First-principles data

chlorinated monoclinic HfO2(-111), with 2.3 terminal Cl and 6.9 bridging Cl per nm², surface Hf atom (bonded to 5 O and 2 Cl; 2.3 Å below the surface's top heavy atom; one of 3 alike); PBEsol ΔSCF on r2SCAN+rVV10 geometries (remark: its lab check passed, but had no case like this; less sure for a transition metal in a compound); Hf 4f7/2 relative binding energy (substrate line set to zero) -0.34 eV
OH-terminated α-cristobalite SiO₂(101) bearing 4.9 single Si–OH groups per square nanometer, Hf atom (in C7H12HfNO; bonded to O, N and 5 C, and to O of the surface) of the adsorbed product of the step O-Hf(C5H5)(NMe2)2* + H2O → O-Hf(C5H5)(NMe2)(OH)* + HNMe2 (earlier: HfCp(NMe2)3 binds at O-H and loses NMe2 as HNMe2), coverage 0.61 × 10¹⁴ cm⁻²; HSE06 ΔSCF on r2SCAN+rVV10 geometries (remark: not checked against measurements; the product may have lower forms; less sure for a transition metal in a compound); Hf 4f7/2 BE shift vs. Hf bound to 3 N and 5 C in CpHf(NMe2)3 vapor 1.32 eV